FeNb2 (space group I4/mcm)
functional: MEAM (force field)
elastic stiffness c44: 49.94 GPa
polycrystalline Poisson's ratio ν (Hill average): 0.378
aggregate compressional wave velocity VP: 5.247 km/s
shear sound speed (polycrystalline): 2.326 km/s
θD from the mean sound velocity: 310.8 K

Ca2MnN3 (space group P-1), (0 0 1) facet, t_film = 11.5 Å
functional: r2SCAN meta-GGA
largest local spin magnetic moment μ_spin: 0.895 μ_B

2H-BaNiO3, Sb-on-Ni substitution (Sb_Ni), 1 out of 12
functional: DFT (PBEsol)
net spin magnetic moment per cell: 1 μ_B
largest local spin magnetic moment μ_spin: 0.304 μ_B

HfIr2Y (space group P4/mmm)
functional: r2SCAN meta-GGA
a: 3.211 Å
cell length c: 7.235 Å
density: 14.51 g/cm3
mean nearest-neighbor separation: 2.842 Å
shortest interatomic distance: 2.777 Å